DFT results

formula & case & theory & remark & result \\
\hline
isolated neutral V–Re atom pair & lowest-energy state found, separate α and β spatial orbitals & scalar-relativistic r2SCAN & - & ⟨S²⟩(R = 0.3 Å) 2.01; ⟨S²⟩(R = 0.35 Å) 6.01; ⟨S²⟩(R = 0.4 Å) 2.01; ⟨S²⟩(R = 0.45 Å) 2.01; ⟨S²⟩(R = 0.5 Å) 2.01; ⟨S²⟩(R = 0.6 Å) 2.01 \\
amorphous SiO2 with 4.1 OH per nm², carrying the product of O-H* + Ru(EtCp)(dmpd) → O-Ru(EtCp)* + Hdmpd & reaction Ru(EtCp)* + H2 → RuH(EtCp)* + H* (with that H on an atom that held the fragment), in-plane cell area 1.45 nm², pressure of the gas 10 Pa & transition-state theory on HSE06-D3(BJ)//r2SCAN+rVV10 & not checked against measurements; one patch of a glass that a learned potential made; the precursor's own reaction is doubtful; the reference surface isn't in its lowest form; the reference surface relaxed to a lower form; the slab has a lower form & log k (base 10, k in s⁻¹) for the surface reaction from the adsorbed state at 250 °C 5.2 \\
a-GaZnO (Ga:Zn = 1:2) & O atom (bonded to 4 Zn; 3.39 Å from the defect) at an O vacancy (charge 0; the missing O was bonded to 1 Ga and 2 Zn; nearest metals Ga at 1.5 Å, Zn at 1.6 Å, Zn at 2.0 Å, Ga at 3.1 Å and Zn at 3.6 Å) & LAK on r2SCAN geometries & such values missed their lab check; a learned potential made the glass & C_Q(¹⁷O) 2.10 MHz \\
amorphous indium gallium zinc oxide with an atomic ratio of In:Ga:Zn = 3:1:2 & In atom (bonded to 5 O; 3.84 Å from the defect) at interstitial H (charge -1; as H on metal; nearest metals Zn at 1.7 Å, In at 2.0 Å, Ga at 2.9 Å, Zn at 2.9 Å and Zn at 3.2 Å) & DFT (r2SCAN) & such values missed their lab check, which had only other elements; a learned potential made the glass; usually not the lowest form at this charge & ¹¹⁵In C_Q -212 MHz; EFG tensor asymmetry 0.82 \\